r²SCAN gives a Zn atom (bonded to 4 O; 3.99 Å from the defect) at an O vacancy (charge +2; the missing O was bonded to 1 Ga and 2 Zn; nearest metals Zn at 2.0 Å, Zn at 2.0 Å, Ga at 2.6 Å, Ga at 2.9 Å and In at 3.7 Å) in am-InGaZnO4 (remark: such values missed their lab check; a learned potential made the glass; includes a lasting rearrangement of the glass) a nuclear quadrupole coupling constant C_Q of ⁶⁷Zn of -16.5 MHz and an EFG asymmetry parameter η of 0.89.